Calculated properties

According to r2SCAN+rVV10, IrAsTe(201) in No. 198 has a surface energy of 1.7 J/m².